DFT (r2SCAN) run on Ti4Co3 (R-3, rhombohedral) finished: EFG Vzz (Co) = -1.83 ×10²¹ V/m², quadrupole asymmetry parameter for cobalt = 0.26, magnitude of CQ(Co) = 18.6 MHz, max. NQR freq. (Co) = 3.96 MHz
hybrid DFT (HSE06) run on Sr4LaO(BO3)3 (Cm, monoclinic) finished: calculated smallest valence-to-conduction band separation at the same k-point = 5.72 eV, bandgap calculated with spin–orbit coupling (SOC) = 5.72 eV